Calculated properties

Calculations on an O vacancy (charge +1; the missing O was bonded to 2 Ga and 1 Zn; nearest metals Ga at 1.6 Å, Ga at 1.8 Å, Zn at 2.0 Å, Zn at 3.1 Å and Ga at 3.7 Å) in amorphous InGaZnO4 of low density (5.24 g/cm³) with hybrid DFT (HSE06) (remark: not checked against measurements; a learned potential made the glass) yield an E(q) − [E(q+1) + E(q−1)]/2 (positive means charge state q is never stable) of 0.77 eV.